Simulation summary

Ga-site Ir in monoclinic gallia (charge +1, spin 1/2, on the Ga site with 6 O at a mean 2.00 Å, about Cs symmetry, nucleus: Ir with 6 O at 1.95 to 2.04 Å, part of the defect and with the most spin) was studied in DD-PBE0 on HSE06 geometries (remark: transition-metal guests' couplings missed their lab check; the orbital term is left out, and may be large; the isotropic part lacks core polarization), where its anisotropic ¹⁹³Ir hyperfine constant b (A∥ = a + 2b) equals -21.8 MHz.